First-principles data

compound & space group & case & theory & remark & result \\
\hline
orthorhombic Pb$_{3}$S$_{4}$Sn & Amm2 & neutral antisite tin on the sulfur sublattice (next to 3 Pb and 2 Sn), supercell of 24 atoms & TASK & - & total magnetization of the cell 2 μB; largest local spin magnetic moment μ$_{spin}$ 0.288 μB \\
monoclinic IrO$_{5}$V & C2/c & neutral iridium vacancy, supercell of 28 atoms & HSE12s & - & total magnetization of the cell 3 μB; largest local spin magnetic moment μ$_{spin}$ 1.279 μB \\
trigonal O$_{9}$SnSr$_{3}$Ti$_{2}$ & P-3m1 & neutral strontium vacancy (site 2 of 2), supercell of 30 atoms & r²SCAN & - & total magnetization of the cell 2 μB; largest local spin magnetic moment μ$_{spin}$ 0.213 μB \\
tetragonal AgCl$_{2}$Cs & - & neutral silver vacancy, supercell of 32 atoms & HSE & doubtful & total magnetization of the cell 1 μB \\
trigonal Bi$_{4}$GeSe$_{7}$ & P-3m1 & tin on the bismuth site (site 2 of 2), sublattice concentration 1/12 & r2SCAN+rVV10 & - & total magnetization of the cell 1 μB; largest local spin magnetic moment μ$_{spin}$ 0.188 μB \\
wurtzite CdTe & P63mc & Mn substituting for Cd, 1 in 18 & r2SCAN+rVV10 & - & total magnetization of the cell 5 μB; largest local spin magnetic moment μ$_{spin}$ 4.526 μB \\
ZnN6 & C2 & Mo substituting for Zn, 12.5% Mo & LDA & - & total magnetization of the cell 2.001 μB; largest local spin magnetic moment μ$_{spin}$ 1.220 μB \\
orthorhombic Al$_{4}$CoNi$_{3}$ & Cmmm & zinc on the aluminum site, with 4.17% zinc & r²SCAN & doubtful & total magnetization of the cell 8.272 μB \\
K2MgC2O6 & R-3m & Ga substituting for Mg, 1 in 4 & r²SCAN & - & total magnetization of the cell 1 μB; largest local spin magnetic moment μ$_{spin}$ 0.360 μB \\
rhombohedral F$_{6}$Rb$_{3}$Sb & R3 & zinc on the antimony site, sublattice concentration 1/4 & r²SCAN & - & total magnetization of the cell 1 μB; largest local spin magnetic moment μ$_{spin}$ 0.062 μB \\
ThTl2F6 & P-62m & neutral Tl interstitial, 27-atom cell & HSE & doubtful: the run may have ended in a false, metastable or unconverged electronic or spin state & total magnetization of the cell 0.000 μB; largest local spin magnetic moment μ$_{spin}$ 0.000 μB \\
CuBC4N4 & P-43m & Co substituting for B, 1 in 4 & optB88-vdW & - & total magnetization of the cell 2 μB; largest local spin magnetic moment μ$_{spin}$ 1.038 μB \\
rhombohedral IrO$_{6}$Sr$_{4}$ & R-3c & tin on the iridium site, sublattice concentration 1/4 & MS0 & - & total magnetization of the cell 3 μB; largest local spin magnetic moment μ$_{spin}$ 0.696 μB \\
vesignieite BaCu$_{3}$H$_{2}$O$_{10}$V$_{2}$ & C2/m & phosphorus on the oxygen site (site 1 of 4), sublattice concentration 1/20 & r²SCAN & not the ground state; doubtful: two programs disagree under PBEsol & total magnetization of the cell 2.999 μB; largest local spin magnetic moment μ$_{spin}$ 0.696 μB \\
monoclinic niobium tetratelluride (NbTe$_{4}$) & C2/c & iron on the niobium site, sublattice concentration 1/6 & GGA-PBEsol & doubtful: the moment doesn't fit the electron count, so bands are partly filled on this k-mesh & total magnetization of the cell 3.23 μB; largest local spin magnetic moment μ$_{spin}$ 2.823 μB \\
trigonal La$_{2}$LuO$_{9}$Y$_{3}$ & P3m1 & neutral lanthanum vacancy (site 1 of 2), supercell of 45 atoms & OFR2 & - & total magnetization of the cell 3 μB; largest local spin magnetic moment μ$_{spin}$ 0.352 μB \\
monoclinic B$_{3}$Ga$_{2}$N$_{5}$ & Cm & neutral gallium vacancy (site 2 of 2), supercell of 30 atoms & PBEsol+SOC & doubtful: the moment doesn't fit the electron count, so bands are partly filled on this k-mesh & total magnetization of the cell 1.416 μB; largest local spin magnetic moment μ$_{spin}$ 0.395 μB; magnitude of the largest atomic orbital magnetic moment 0.000 μB \\
Sr3SiO5 & P4/ncc & Ga substituting for Si, 1 in 4 & TASK & - & total magnetization of the cell 0.998 μB; largest local spin magnetic moment μ$_{spin}$ 0.197 μB \\
pyrite-type magnesium peroxide & - & bismuth on the magnesium site, sublattice concentration 1/16 & LDA & - & total magnetization of the cell 1 μB; largest local spin magnetic moment μ$_{spin}$ 0.483 μB \\
cotunnite HfO2 & Pnma & Li substituting for Hf, 1 in 8 & BEEF-vdW & - & total magnetization of the cell 2.996 μB; largest local spin magnetic moment μ$_{spin}$ 0.437 μB \\
tetragonal Au$_{2}$CoSc$_{3}$ & P4/mmm & zinc on the gold site, with 25% zinc & WC & doubtful & total magnetization of the cell 0.865 μB \\
tetragonal NaO$_{2}$Rb$_{5}$Te & P4/mmm & chlorine on the tellurium site, sublattice concentration 1/4 & r2SCAN+D3(BJ) & doubtful: the moment doesn't fit the electron count, so bands are partly filled on this k-mesh & total magnetization of the cell 0.750 μB; largest local spin magnetic moment μ$_{spin}$ 0.012 μB \\
zinc-blende MgSe & F-43m & Nb substituting for Mg, 1 in 27 & GGA-PBEsol & doubtful: the moment doesn't fit the electron count, so bands are partly filled on this k-mesh & total magnetization of the cell 2.75 μB; largest local spin magnetic moment μ$_{spin}$ 1.645 μB \\
monoclinic AsGa$_{2}$P & Pm & tin on the phosphorus site (site 1 of 4), sublattice concentration 1/8 & r²SCAN & doubtful & total magnetization of the cell 0.333 μB; largest local spin magnetic moment μ$_{spin}$ 0.056 μB \\
monoclinic Cd$_{3}$S$_{2}$Te$_{3}$Zn$_{2}$ & Cm & neutral hydrogen at an interstitial site, supercell of 30 atoms & GGA-PBEsol & doubtful: the moment doesn't fit the electron count, so bands are partly filled on this k-mesh & total magnetization of the cell 0.556 μB; largest local spin magnetic moment μ$_{spin}$ 0.043 μB \\
Ga4Al4TeSe7 & P3m1 & Hg substituting for Ga (site 2 of 4), 1 in 16 & TM & doubtful: the moment doesn't fit the electron count, so bands are partly filled on this k-mesh & total magnetization of the cell 0.771 μB; largest local spin magnetic moment μ$_{spin}$ 0.045 μB \\
rhombohedral InNaSe$_{2}$ & R-3m & lead on the indium site, sublattice concentration 1/7 & r²SCAN & - & total magnetization of the cell 0.998 μB; largest local spin magnetic moment μ$_{spin}$ 0.139 μB \\
monoclinic AuK$_{2}$Na$_{3}$O$_{4}$ & C2/m & neutral interstitial potassium, supercell of 30 atoms & r²SCAN & - & total magnetization of the cell 1 μB; largest local spin magnetic moment μ$_{spin}$ 0.418 μB \\
Rb2KYF6 & P21/c & neutral K interstitial, 40-atom cell & r²SCAN & doubtful & total magnetization of the cell 0.442 μB; largest local spin magnetic moment μ$_{spin}$ 0.033 μB \\
rhombohedral Ca$_{4}$NiO$_{6}$ & R-3c & scandium on the calcium site (8-fold site), with 6.25% scandium & r2SCAN+rVV10 & - & total magnetization of the cell 1 μB; largest local spin magnetic moment μ$_{spin}$ 0.489 μB \\
σ-Ni2P2O7 & P21/c & neutral P vacancy, 44-atom cell & BEEF-vdW & not the ground state & total magnetization of the cell 15 μB; largest local spin magnetic moment μ$_{spin}$ 1.650 μB \\
orthorhombic strontium hafnate (SrHfO$_{3}$) & Cmcm & rhenium on the strontium site (8-fold site), sublattice concentration 1/8 & GGA-PBEsol & - & total magnetization of the cell 3 μB; largest local spin magnetic moment μ$_{spin}$ 1.552 μB \\